{"compound": "tetragonal Pd3ZnAl2", "space_group": "#123", "method": "r2SCAN", "nearest-neighbour bond length d(Pd–Al) [Å]": 2.60, "nearest-neighbour bond length d(Pd–Zn) [Å]": 2.67}
{"compound": "orthorhombic SrPtGa2Si", "space_group": "#44", "method": "r2SCAN", "nearest-neighbour bond length d(Pt–Si) [Å]": 2.47, "nearest-neighbour bond length d(Ga–Si) [Å]": 2.52, "nearest-neighbour bond length d(Sr–Ga) [Å]": 3.25}
{"compound": "orthorhombic Cs2AsH", "space_group": "#63", "method": "r2SCAN+rVV10", "nearest-neighbour bond length d(As–H) [Å]": 1.54, "nearest-neighbour bond length d(Cs–H) [Å]": 3.17}
{"compound": "monoclinic Ag8Au2Sn", "space_group": "#12", "method": "r2SCAN", "smallest silver–silver separation d_min [Å]": 2.88, "nearest-neighbour bond length d(Ag–Au) [Å]": 2.88, "nearest-neighbour bond length d(Ag–Sn) [Å]": 2.95}
{"compound": "orthorhombic NaPtPaS3", "space_group": "#63", "method": "r2SCAN", "nearest-neighbour bond length d(Pt–S) [Å]": 2.40, "nearest-neighbour bond length d(Pa–S) [Å]": 2.72, "nearest-neighbour bond length d(Na–S) [Å]": 3.00}
{"compound": "monoclinic CaPt2SnSb", "space_group": "#11", "method": "r2SCAN", "nearest-neighbour bond length d(Pt–Sb) [Å]": 2.60, "nearest-neighbour bond length d(Pt–Sn) [Å]": 2.68, "nearest-neighbour bond length d(Ca–Pt) [Å]": 3.13}
{"compound": "monoclinic Sr3Cr2TiO9", "space_group": "#5", "method": "r2SCAN+U", "nearest-neighbour bond length d(Cr–O) [Å]": 1.87, "nearest-neighbour bond length d(Ti–O) [Å]": 1.92, "nearest-neighbour bond length d(Sr–O) [Å]": 2.69}
{"compound": "RbTl2PuI6", "space_group": "R3", "method": "r2SCAN+U", "nearest-neighbour bond length d(Pu–I) [Å]": 3.12, "nearest-neighbour bond length d(Tl–I) [Å]": 3.47, "nearest-neighbour bond length d(Rb–I) [Å]": 3.60}
{"compound": "trigonal ScAgAu2Al2", "space_group": "#164", "method": "r2SCAN", "nearest-neighbour bond length d(Au–Al) [Å]": 2.59, "nearest-neighbour bond length d(Ag–Al) [Å]": 2.86, "nearest-neighbour bond length d(Sc–Au) [Å]": 2.96}
{"compound": "WMo11", "space_group": "Immm", "method": "r2SCAN", "smallest molybdenum–molybdenum separation d_min [Å]": 2.73, "nearest-neighbour bond length d(W–Mo) [Å]": 2.73}
{"compound": "tetragonal CaCoAgGe", "space_group": "#129", "method": "r2SCAN", "nearest-neighbour bond length d(Co–Ge) [Å]": 2.31, "smallest silver–silver separation d_min [Å]": 2.76, "nearest-neighbour bond length d(Ca–Ge) [Å]": 3.04}
{"compound": "monoclinic Na3Tl3OsO8", "space_group": "#12", "method": "r2SCAN", "nearest-neighbour bond length d(Os–O) [Å]": 1.89, "nearest-neighbour bond length d(Tl–O) [Å]": 2.12, "nearest-neighbour bond length d(Na–O) [Å]": 2.36}
{"compound": "Mg2FeTeO6", "space_group": "P1", "method": "r2SCAN+U", "nearest-neighbour bond length d(Te–O) [Å]": 1.92, "nearest-neighbour bond length d(Fe–O) [Å]": 2.01, "nearest-neighbour bond length d(Mg–O) [Å]": 2.01}
{"compound": "Ba(H2S)(SH)2", "space_group": "Pmc21", "method": "r2SCAN+rVV10", "nearest-neighbour bond length d(H–S) [Å]": 1.35, "nearest-neighbour bond length d(Ba–S) [Å]": 3.20}
{"compound": "GeH2At2", "space_group": "C2/m", "method": "r2SCAN+rVV10", "smallest hydrogen–hydrogen separation d_min [Å]": 0.75, "nearest-neighbour bond length d(Ge–At) [Å]": 3.08}
{"compound": "MgAg12Al3", "space_group": "P4/mmm", "method": "r2SCAN", "smallest silver–silver separation d_min [Å]": 2.85, "nearest-neighbour bond length d(Ag–Al) [Å]": 2.85, "nearest-neighbour bond length d(Mg–Ag) [Å]": 2.90}
{"compound": "MnRuZn2", "space_group": "I4/mmm", "method": "r2SCAN", "nearest-neighbour bond length d(Mn–Ru) [Å]": 2.68, "smallest zinc–zinc separation d_min [Å]": 2.68}
{"compound": "orthorhombic Pd8In2Ge", "space_group": "#71", "method": "r2SCAN", "nearest-neighbour bond length d(Pd–Ge) [Å]": 2.41, "nearest-neighbour bond length d(Pd–In) [Å]": 2.73, "smallest palladium–palladium separation d_min [Å]": 2.77}
{"compound": "Pd3Pb2As", "space_group": "Cmc21", "method": "r2SCAN", "nearest-neighbour bond length d(Pd–As) [Å]": 2.49, "nearest-neighbour bond length d(Pd–Pb) [Å]": 2.78}
{"compound": "tetragonal Zr2MnGa2", "space_group": "#127", "method": "r2SCAN", "smallest gallium–gallium separation d_min [Å]": 2.51, "nearest-neighbour bond length d(Mn–Ga) [Å]": 2.65, "nearest-neighbour bond length d(Zr–Ga) [Å]": 2.75}
{"compound": "trigonal La2YBi3", "space_group": "#164", "method": "r2SCAN+rVV10", "nearest-neighbour bond length d(Y–Bi) [Å]": 3.19, "nearest-neighbour bond length d(La–Bi) [Å]": 3.29}
{"compound": "orthorhombic ZrPd5Pt6", "space_group": "#71", "method": "r2SCAN", "smallest palladium–palladium separation d_min [Å]": 2.77, "smallest platinum–platinum separation d_min [Å]": 2.78, "nearest-neighbour bond length d(Zr–Pd) [Å]": 2.78}
{"compound": "monoclinic NpSe2I2", "space_group": "#12", "method": "r2SCAN+rVV10", "smallest selenium–selenium separation d_min [Å]": 2.32, "nearest-neighbour bond length d(Np–Se) [Å]": 2.91, "nearest-neighbour bond length d(Np–I) [Å]": 3.10}
{"compound": "trigonal MgZn2Sb2", "space_group": "#164", "method": "r2SCAN", "nearest-neighbour bond length d(Zn–Sb) [Å]": 2.70, "nearest-neighbour bond length d(Mg–Sb) [Å]": 3.03}
{"compound": "tetragonal Rh4Pd5Ge4", "space_group": "#87", "method": "r2SCAN", "nearest-neighbour bond length d(Rh–Ge) [Å]": 2.44, "nearest-neighbour bond length d(Pd–Ge) [Å]": 2.56}
{"compound": "tetragonal Mg4PtAg3", "space_group": "#123", "method": "r2SCAN", "nearest-neighbour bond length d(Mg–Ag) [Å]": 2.78, "nearest-neighbour bond length d(Mg–Pt) [Å]": 2.78}
{"compound": "Ca6Ge5N2", "space_group": "Pmmn", "method": "r2SCAN", "nearest-neighbour bond length d(Ge–N) [Å]": 1.89, "nearest-neighbour bond length d(Ca–N) [Å]": 2.26, "smallest germanium–germanium separation d_min [Å]": 2.50, "nearest-neighbour bond length d(Ca–Ge) [Å]": 2.88}
{"compound": "BaGaGe", "space_group": "P-6m2", "method": "r2SCAN", "nearest-neighbour bond length d(Ga–Ge) [Å]": 2.50, "nearest-neighbour bond length d(Ba–Ga) [Å]": 3.58}
{"compound": "rhombohedral K3Bi3NpS8", "space_group": "#166", "method": "r2SCAN+rVV10", "nearest-neighbour bond length d(Np–S) [Å]": 2.71, "nearest-neighbour bond length d(Bi–S) [Å]": 2.83, "nearest-neighbour bond length d(K–S) [Å]": 3.17}
{"compound": "SnTe", "space_group": "Cmcm", "method": "r2SCAN+rVV10", "nearest-neighbour bond length d(Sn–Te) [Å]": 2.91}
{"compound": "tetragonal BaInBi2", "space_group": "#123", "method": "r2SCAN+rVV10", "nearest-neighbour bond length d(Ba–In) [Å]": 3.58, "smallest bismuth–bismuth separation d_min [Å]": 3.58}
{"compound": "hexagonal Rb3ReF8", "space_group": "#186", "method": "r2SCAN", "nearest-neighbour bond length d(Re–F) [Å]": 1.94, "nearest-neighbour bond length d(Rb–F) [Å]": 2.79}